DFT results

formula & system & theory & remark & result \\
\hline
amorphous oxide of Ga and Zn in the atomic ratio 5:1 & Zn atom (neighbours O at 1.99, 2.03, 2.21 and 2.42 Å; H at 1.82 Å; nearest metal Ga at 3.00 Å; 1.82 Å from the defect) at an O vacancy holding one H (charge 0; as H on metal; the missing O was bonded to 2 Ga and 1 Zn; nearest metals Ga at 1.9 Å, Ga at 2.0 Å, Zn at 2.3 Å, Ga at 3.2 Å and Ga at 3.3 Å) & r²SCAN & a learned potential made the glass; it may ionize in a larger cell; this form is never the stable one in HSE06 & integrated s spin density within the atom's PAW sphere 0.006 electrons; p-projected spin density integrated over the atomic PAW sphere 0.006 electrons; d component of the site-projected spin magnetisation (PAW sphere) 0.003 electrons \\
InGaZnO4 (amorphous, low density, 4.75 g/cm³) & In atom (neighbours O at 2.04, 2.06, 2.13, 2.18 and 2.31 Å; nearest metal Ga at 2.92 Å; 4.5 Å from the defect) at an O vacancy (charge +1; the missing O was bonded to 1 In and 3 Zn; nearest metals In at 2.1 Å, Zn at 2.1 Å, Zn at 2.4 Å, Zn at 3.0 Å and Zn at 3.1 Å) & HSE06 on r2SCAN geometries & a learned potential made the glass; it may ionize in a larger cell; this form is never the stable one in HSE06 & integrated s spin density within the atom's PAW sphere 0.009 electrons; p-projected spin density integrated over the atomic PAW sphere 0.003 electrons; d component of the site-projected spin magnetisation (PAW sphere) 0.000 electrons \\
amorphous In-Ga-Zn oxide (In:Ga:Zn = 1:1:2) & O atom (neighbours Zn at 1.88 Å (which has 3 O), Zn at 2.02 Å (4 O), In at 2.18 Å (5 O), Zn at 2.19 Å (4 O); 2.6 Å from the defect) at an O vacancy (charge +1; the missing O was bonded to 2 In and 2 Zn; nearest metals In at 2.0 Å, Zn at 2.0 Å, In at 2.5 Å, Zn at 2.6 Å and Zn at 3.5 Å) & HSE06 on r2SCAN geometries & a learned potential made the glass; this form is never the stable one in HSE06 & integrated s spin density within the atom's PAW sphere 0.003 electrons; p-projected spin density integrated over the atomic PAW sphere 0.036 electrons \\
amorphous Ga2O3 & Ga atom (neighbours O at 1.83, 1.87, 1.87 and 1.88 Å; nearest metal Ga at 2.97 Å; 4.08 Å from the defect) at an O vacancy holding one H (charge 0; as H on metal; the missing O was bonded to 3 Ga; nearest metals Ga at 2.2 Å, Ga at 2.4 Å, Ga at 2.6 Å, Ga at 3.1 Å and Ga at 3.3 Å) & HSE06 on r2SCAN geometries & a learned potential made the glass; this form is never the stable one in HSE06 & integrated s spin density within the atom's PAW sphere 0.002 electrons; p-projected spin density integrated over the atomic PAW sphere 0.003 electrons; d component of the site-projected spin magnetisation (PAW sphere) 0.001 electrons \\
amorphous oxide of Ga and Zn in the atomic ratio 1:5 & H atom (neighbours Zn at 1.73 Å (which has 4 O), Zn at 1.80 Å (4 O); nearest O at 2.47 and 2.67 Å) at interstitial H (charge 0; as H on metal; nearest metals Zn at 1.7 Å, Zn at 1.8 Å, Zn at 3.0 Å, Zn at 3.2 Å and Zn at 3.3 Å) & r²SCAN & a learned potential made the glass; this form is never the stable one in HSE06 & integrated s spin density within the atom's PAW sphere 0.151 electrons \\
amorphous In-Ga-Zn oxide (In:Ga:Zn = 2:1:1) & In atom (neighbours O at 2.07, 2.15, 2.18, 2.19 and 2.27 Å; nearest metal In at 3.15 Å; 2.11 Å from the defect) at an O vacancy (charge +1; the missing O was bonded to 2 In and 1 Ga; nearest metals In at 2.0 Å, In at 2.1 Å, Ga at 2.8 Å, Zn at 3.7 Å and Ga at 3.8 Å) & HSE06 on r2SCAN geometries & a learned potential made the glass; this form is never the stable one in HSE06 & integrated s spin density within the atom's PAW sphere 0.019 electrons; p-projected spin density integrated over the atomic PAW sphere 0.018 electrons; d component of the site-projected spin magnetisation (PAW sphere) 0.006 electrons \\
amorphous oxide of In and Ga in the atomic ratio 1:5 & H atom (neighbours Ga at 2.07 Å (which has 5 O), Ga at 2.07 Å (4 O); nearest O at 2.23 and 2.26 Å) with the most spin in its sphere at interstitial H (charge 0; as H on metal; nearest metals Ga at 2.1 Å, Ga at 2.1 Å, Ga at 2.6 Å, Ga at 3.0 Å and Ga at 3.1 Å) & LAK on r2SCAN geometries & a learned potential made the glass; this form is never the stable one in HSE06 & integrated s spin density within the atom's PAW sphere 0.315 electrons \\
amorphous oxide of Ga and Zn in the atomic ratio 1:2 & Zn atom (neighbours O at 1.94, 1.95, 1.98 and 2.17 Å; nearest metal Ga at 3.01 Å; 5.29 Å from the defect) at an O vacancy holding one H (charge 0; as H on metal; the missing O was bonded to 2 Ga and 1 Zn; nearest metals Zn at 1.9 Å, Ga at 2.0 Å, Ga at 2.0 Å, Zn at 2.5 Å and Ga at 3.3 Å) & LAK on r2SCAN geometries & a learned potential made the glass; it may ionize in a larger cell; this form is never the stable one in HSE06 & integrated s spin density within the atom's PAW sphere 0.006 electrons; p-projected spin density integrated over the atomic PAW sphere 0.003 electrons; d component of the site-projected spin magnetisation (PAW sphere) 0.003 electrons \\
amorphous oxide of In and Ga in the atomic ratio 1:1 & In atom (neighbours O at 2.10, 2.15, 2.16, 2.17 and 2.23 Å; nearest metal In at 3.23 Å; 5.01 Å from the defect) at interstitial H (charge 0; as a hydroxyl; nearest metals Ga at 2.4 Å, Ga at 2.6 Å, In at 2.7 Å, In at 2.8 Å and Ga at 2.8 Å) & r²SCAN & a learned potential made the glass; this form is never the stable one in HSE06 & integrated s spin density within the atom's PAW sphere 0.002 electrons; p-projected spin density integrated over the atomic PAW sphere -0.001 electrons; d component of the site-projected spin magnetisation (PAW sphere) 0.001 electrons \\
amorphous oxide of Ga and Zn in the atomic ratio 2:1 & Ga atom (neighbours O at 1.84, 1.85 and 1.90 Å; H at 1.63 Å; nearest metal Ga at 3.12 Å; 1.63 Å from the defect) at an O vacancy holding one H (charge 0; as H on metal; the missing O was bonded to 3 Ga; nearest metals Ga at 1.6 Å, Ga at 1.9 Å, Ga at 2.1 Å, Ga at 3.6 Å and Ga at 3.6 Å) & r²SCAN & a learned potential made the glass; this form is never the stable one in HSE06 & integrated s spin density within the atom's PAW sphere 0.031 electrons; p-projected spin density integrated over the atomic PAW sphere 0.038 electrons; d component of the site-projected spin magnetisation (PAW sphere) 0.007 electrons \\
amorphous In-Ga-Zn-O (In:Ga:Zn = 3:1:1) & O atom (neighbours Zn at 1.98 Å (which has 4 O), In at 2.11 Å (5 O), In at 2.18 Å (6 O), Zn at 2.29 Å (5 O); 2.94 Å from the defect) at an O vacancy (charge +1; the missing O was bonded to 3 In; nearest metals In at 2.0 Å, In at 2.1 Å, In at 2.3 Å, In at 3.3 Å and Ga at 3.6 Å) & LAK on r2SCAN geometries & a learned potential made the glass; it may ionize in a larger cell; this form is never the stable one in HSE06 & integrated s spin density within the atom's PAW sphere 0.007 electrons; p-projected spin density integrated over the atomic PAW sphere 0.044 electrons \\
amorphous oxide of In and Zn in the atomic ratio 1:3 & In atom (neighbours O at 2.07, 2.10, 2.13, 2.19 and 2.27 Å; nearest metal Zn at 2.98 Å; 4.03 Å from the defect) at an O vacancy (charge +1; the missing O was bonded to 2 In and 2 Zn; nearest metals Zn at 1.8 Å, In at 2.1 Å, Zn at 2.2 Å, In at 2.9 Å and Zn at 3.0 Å) & HSE06 on r2SCAN geometries & a learned potential made the glass; it may ionize in a larger cell; this form is never the stable one in HSE06 & integrated s spin density within the atom's PAW sphere 0.002 electrons; p-projected spin density integrated over the atomic PAW sphere 0.001 electrons; d component of the site-projected spin magnetisation (PAW sphere) 0.000 electrons \\
amorphous In-Ga-Zn-O (In:Ga:Zn = 1:3:6) & In atom (neighbours O at 2.06, 2.14, 2.16, 2.18 and 2.25 Å; nearest metal Zn at 3.04 Å; 5.19 Å from the defect) at an O vacancy holding one H (charge 0; as H on metal; the missing O was bonded to 1 Ga and 3 Zn; nearest metals Zn at 1.6 Å, Zn at 1.7 Å, Zn at 1.8 Å, Zn at 3.5 Å and Zn at 3.5 Å) & LAK on r2SCAN geometries & a learned potential made the glass; this form is never the stable one in HSE06 & integrated s spin density within the atom's PAW sphere 0.001 electrons; p-projected spin density integrated over the atomic PAW sphere 0.001 electrons; d component of the site-projected spin magnetisation (PAW sphere) 0.001 electrons \\
amorphous Ga-Zn oxide (Ga:Zn = 1:1) & O atom (neighbours Ga at 1.84 Å (which has 4 O), Ga at 1.87 Å (3 O), Zn at 2.03 Å (4 O); 3.14 Å from the defect) at an O vacancy holding one H (charge 0; as H on metal; the missing O was bonded to 2 Ga and 1 Zn; nearest metals Ga at 1.9 Å, Ga at 1.9 Å, Zn at 2.0 Å, Ga at 3.6 Å and Ga at 3.6 Å) & HSE06 on r2SCAN geometries & a learned potential made the glass; it may ionize in a larger cell; this form is never the stable one in HSE06 & integrated s spin density within the atom's PAW sphere 0.012 electrons; p-projected spin density integrated over the atomic PAW sphere 0.061 electrons \\
amorphous oxide of In and Ga in the atomic ratio 2:1 & O atom (neighbours Ga at 2.01 Å (which has 4 O), In at 2.08 Å (5 O), In at 2.22 Å (6 O), In at 2.31 Å (6 O); 3.12 Å from the defect) at an O vacancy (charge +1; the missing O was bonded to 2 In and 1 Ga; nearest metals Ga at 1.9 Å, In at 2.0 Å, In at 2.7 Å, In at 3.3 Å and In at 3.5 Å) & HSE06 on r2SCAN geometries & a learned potential made the glass; it may ionize in a larger cell; this form is never the stable one in HSE06 & integrated s spin density within the atom's PAW sphere 0.005 electrons; p-projected spin density integrated over the atomic PAW sphere 0.046 electrons \\
amorphous oxide of In and Ga in the atomic ratio 1:2 & Ga atom (neighbours O at 1.82, 1.94 and 1.98 Å; nearest metal Ga at 2.89 Å; 1.78 Å from the defect) with the most spin in its sphere at an O vacancy (charge +1; the missing O was bonded to 3 Ga; nearest metals Ga at 1.8 Å, Ga at 2.3 Å, Ga at 2.7 Å, Ga at 2.9 Å and Ga at 3.0 Å) & r²SCAN & a learned potential made the glass; it may ionize in a larger cell; this form is never the stable one in HSE06 & integrated s spin density within the atom's PAW sphere 0.161 electrons; p-projected spin density integrated over the atomic PAW sphere 0.110 electrons; d component of the site-projected spin magnetisation (PAW sphere) 0.002 electrons \\